YbTi(PO4)2 (No. 12) / r2SCAN+U / electrons per atom (filled shells, P 3p): 1.0 / band centre from the Fermi level (filled shells, P 3p): -7.51 eV / electrons per atom (filled shells, O 2p): 5.0 / band centre from the Fermi level (filled shells, O 2p): -5.22 eV